Q: What does r2SCAN+rVV10 give for layered hexagonal AlN with Si donors on 6.25% of the cation sublattice and compensating metal-site vacancies on 2.08% of it, flat layers imposed (epitaxially strained to the (0001) plane of the wurtzite phase at -1% biaxial strain, single Al$_{44}$Si$_3$N$_{48}$ SQS) (remark: not checked against measurements)?
A: The energy above the wurtzite film is 480.6 meV per formula unit.

Task: estimate the r2SCAN+rVV10 result for layered hexagonal Al$_{0.75}$Sc$_{0.25}$N with Zr donors on 6.25% of the cation sublattice and compensating metal-site vacancies on 2.08% of it, flat layers imposed (epitaxially strained to the (0001) plane of the wurtzite phase at +3% biaxial strain, single Al$_{32}$Sc$_{12}$Zr$_3$N$_{48}$ SQS) (remark: not checked against measurements).
Answer: energy above the wurtzite film 61.3 meV per formula unit

Q: What does HSE06 on r2SCAN+rVV10 geometries give for calcium and titanium co-doped AlN, hexagonal BN-like polymorph with planarity enforced, 8.33% and 8.33% of cation sites respectively (epitaxially strained to the (0001) plane of the wurtzite phase at 0% biaxial strain, single Al$_{40}$Ca$_4$Ti$_4$N$_{48}$ SQS) (remark: not checked against measurements)?
A: The energy above the wurtzite film is 364.0 meV per formula unit.

Q: What does r2SCAN+rVV10 give for magnesium and titanium co-doped AlN, hexagonal BN-like polymorph with planarity enforced, 8.33% and 8.33% of cation sites respectively (epitaxially strained to the (0001) plane of the wurtzite phase at +2% biaxial strain, single Al$_{40}$Mg$_4$Ti$_4$N$_{48}$ SQS) (remark: not checked against measurements)?
A: The energy above the wurtzite film is 182.7 meV per formula unit.

Q: What does LDA give for zinc and titanium co-doped AlN, hexagonal BN-like polymorph with planarity enforced, 8.33% and 8.33% of cation sites respectively (epitaxially strained to the (0001) plane of the wurtzite phase at +1% biaxial strain, single Al$_{40}$Zn$_4$Ti$_4$N$_{48}$ SQS) (remark: not checked against measurements)?
A: The energy above the wurtzite film is 253.5 meV per formula unit.

Task: estimate the HSE06 on r2SCAN+rVV10 geometries result for magnesium and titanium co-doped AlN, hexagonal BN-like polymorph with planarity enforced, 16.7% and 16.7% of cation sites respectively (epitaxially strained to the (0001) plane of the wurtzite phase at -2% biaxial strain, single Al$_{32}$Mg$_8$Ti$_8$N$_{48}$ SQS) (remark: not checked against measurements).
Answer: energy above the wurtzite film 406.7 meV per formula unit

Task: estimate the HSE06 on r2SCAN+rVV10 geometries result for calcium and titanium co-doped GaN, hexagonal BN-like polymorph with planarity enforced, 16.7% and 16.7% of cation sites respectively (epitaxially strained to the (0001) plane of the wurtzite phase at 0% biaxial strain, single Ga$_{32}$Ca$_8$Ti$_8$N$_{48}$ SQS) (remark: not checked against measurements).
Answer: energy above the wurtzite film 394.0 meV per formula unit

Q: What does r²SCAN give for planar-constrained hexagonal h-ZnO with 8.33% of the cations replaced by Ca (epitaxially strained to the (0001) plane of the wurtzite phase at +3% biaxial strain, single Zn$_{44}$Ca$_4$O$_{48}$ SQS) (remark: not checked against measurements)?
A: The energy above the wurtzite film is 98.0 meV per formula unit.